crystal  symmetry  system  functional  result
Al3As2Ga3P4  No. 8  neutral P-on-Al antisite (next to 1 As and 3 P), 36-atom cell, from the pure elements  r²SCAN  ΔEf 3.34 eV
Na3TlI4  Cmmm  Te substituting for I (next to 5 Na and 1 Tl), 6.25% Te  DFT-LDA  total spin moment ms of the cell 0.995 μB; largest atomic spin magnetic moment 0.218 μB